Simulation summary

compound & symmetry & case & method & remark & ω_max(Γ) [1/cm] \\
\hline
FeAg & P4/mmm & on the lattice of FePt & MACE-MPA-0 (machine-learned potential) & without LO-TO splitting & 266 \\